Within HSE06 ΔSCF on r2SCAN geometries, a metal with a share of the trapped electrons at an O vacancy (charge 0) in a-InGaZnO4 (cooling rate 3 K/ps) (remark: not checked against measurements; a learned potential made the glass; some sites may ionize in a larger cell; some sites include a lasting rearrangement of the glass) is found to have a core-level In 3d binding-energy shift (relative to its element's mean in the defect-free film, mean over 18 sites where that is In) of -0.41 eV, a core-level In 3d binding-energy shift (relative to its element's mean in the defect-free film, lowest of 18 sites where that is In) of -0.91 eV, a core-level In 3d binding-energy shift (relative to its element's mean in the defect-free film, highest of 18 sites where that is In) of -0.02 eV, a scatter (1σ) of the core-level In 3d binding-energy shift (over 18 sites where that is In) of 0.31 eV, a core-level In 3d binding-energy shift (relative to its element's mean in the defect-free film, mean over the 8 sites where it's bonded to 4 O) of -0.35 eV and a core-level In 3d binding-energy shift (relative to its element's mean in the defect-free film, mean over the 8 sites where it's bonded to 5 O) of -0.51 eV.